Computed values

According to SCAN, Pb3Ge7 [No. 160] (constrained to the Sn3Ge7 lattice) has a density of states within about 0.2 eV of the Fermi level of 0.126 states/eV per atom.